{"formula": "Cd₃ZnTeSSe₂", "sg": "Pm", "case": "(1+1) SL", "xc": "PBEsol", "average distance from Te to its 4 nearest neighbors [angstrom]": 2.710}